First-principles data

## monoclinic ZrO2 [P21/c], Ge on Zr's site next to Sr on Zr's site, charge -1, spin 1/2, about C1 symmetry, nucleus: Zr with 7 O at 2.07 to 2.21 Å, 2.16 Å from the atom with the most spin
hybrid DFT (HSE06) results
remark: this charge is never the stable one; the isotropic part is numerically unsure by about 3 MHz; the isotropic part lacks core polarization
a_iso(⁹¹Zr): 6.06 MHz